Ca2ZnSi3 (space group Imm2) was studied in r2SCAN, where its Ca 3d PDOS at E<sub>F</sub> (states/eV/Ca atom) equals 0.39, its Zn 3d PDOS at E<sub>F</sub> (states/eV/Zn atom) equals 0.011 and its Si 3p PDOS at E<sub>F</sub> (states/eV/Si atom) equals 0.27. Within r2SCAN, SnInCu (space group #12) is found to have a spectral reflectance R(λ) at 450 nm of 78 %, a spectral reflectance R(λ) at 550 nm of 81 %, a spectral reflectance R(λ) at 633 nm of 82 % and a spectral reflectance R(λ) at 650 nm of 82 %.